formula	case	theory	remark	infrared band strength per cell for out-of-plane polarisation [km/mol]
hydroxylated α-cristobalite SiO₂(101) (single silanols, 4.9 OH/nm²)	band of the bend of OH bonded to Hf (mixed with the bend of OH bonded to Hf and Si; one mode per cell) at the reacting site after the step Hf-O-H* + SiCl4 → Hf-O-SiCl3* + HCl (earlier: HfCl4 binds at O-H and loses Cl as HCl, then H2O replaces the grafted group's Cl with OH, releasing HCl (three times)), in-plane cell area of 1.6 nm²	r2SCAN+rVV10	not checked against measurements; the product may have lower forms; less sure, as it couples to atoms that were held	15